First-principles data

Q: What does DFT-HSE06 give for rhombohedral InSc<sub>3</sub>S<sub>6</sub> (space group R3, #146)?
A: The calculated minimum direct energy gap is 2.85 eV, the calculated E<sub>g</sub> (with SOC) is 2.39 eV, the mass density is 3.43 g/cm3 and the E<sub>compound</sub> − E<sub>competing</sub> phases is 49 meV atom⁻¹.

Q: What does DFT-HSE06 give for orthorhombic HgAg<sub>2</sub>SiSeS<sub>3</sub> (space group Pmn2<sub>1</sub>, #31)?
A: The calculated minimum direct energy gap is 1.39 eV.

Task: estimate the DFT-HSE06 result for orthorhombic Mo<sub>3</sub>Al<sub>2</sub>O<sub>12</sub> (space group Pbcn, #60).
Answer: calculated minimum direct energy gap 5.34 eV

Q: What does DFT-HSE06 give for KCd4Ga5S12 (space group P1)?
A: The calculated minimum direct energy gap is 3.18 eV and the calculated E<sub>g</sub> (with SOC) is 3.16 eV.

Task: estimate the DFT-HSE06 result for orthorhombic Y<sub>2</sub>CaO<sub>4</sub> (space group Pnma, #62).
Answer: calculated minimum direct energy gap 5.38 eV, calculated E<sub>g</sub> (with SOC) 5.38 eV, mass density 4.84 g/cm3 and E<sub>compound</sub> − E<sub>competing</sub> phases 69 meV atom⁻¹

Q: What does DFT-HSE06 give for InSiSe3 (space group R-3)?
A: The calculated minimum direct energy gap is 2.11 eV.

Task: estimate the r2SCANh result for LiTaO3 (space group P-1) (no spin).
Answer: calculated minimum direct energy gap 4.71 eV and mass density 7.10 g/cm3
In experiments on LiTaO3 (R3c), the smallest direct gap is 4.9 eV (298 K) and the density is 7450 kg/m³ (single crystal, trigonal 3m).

Task: estimate the DFT-HSE06 result for rhombohedral NaKCl<sub>2</sub> (space group R-3m, #166).
Answer: calculated minimum direct energy gap 6.44 eV

Task: estimate the DFT-HSE06 result for monoclinic YO<sub>2</sub>H.
Answer: calculated minimum direct energy gap 5.88 eV and calculated E<sub>g</sub> (with SOC) 5.82 eV

Task: estimate the DFT-HSE06 result for monoclinic CaAl(HAsO<sub>4</sub>)(AsO<sub>4</sub>)·2H<sub>2</sub>O (space group P2<sub>1</sub>, #4).
Answer: calculated minimum direct energy gap 5.88 eV

Q: What does DFT-HSE06 give for tetragonal GaInAg<sub>2</sub>S<sub>4</sub> (space group I-42m, #121)?
A: The calculated minimum direct energy gap is 1.53 eV and the calculated E<sub>g</sub> (with SOC) is 1.51 eV.

Task: estimate the DFT-HSE06 result for orthorhombic ZnBa<sub>3</sub>O<sub>4</sub> (space group Pnma, #62).
Answer: calculated minimum direct energy gap 4.35 eV and calculated E<sub>g</sub> (with SOC) 4.34 eV

Q: What does DFT-r2SCAN give for rhombohedral WLa<sub>6</sub>O<sub>12</sub> (space group R-3, #148)?
A: The calculated minimum direct energy gap is 3.62 eV.

Task: estimate the DFT-HSE06 result for orthorhombic BiErO<sub>3</sub> (space group Ibca, #73) (remark: 4f levels left out).
Answer: calculated minimum direct energy gap 3.22 eV and calculated E<sub>g</sub> (with SOC) 2.94 eV

Q: What does DFT-HSE06 give for orthorhombic TaTlSe<sub>3</sub> (space group Pnma, #62)?
A: The calculated minimum direct energy gap is 0.65 eV.

Task: estimate the DFT-HSE06 result for triclinic TaGa<sub>16</sub>La<sub>7</sub>O<sub>36</sub> (space group P1, #1).
Answer: calculated minimum direct energy gap 2.40 eV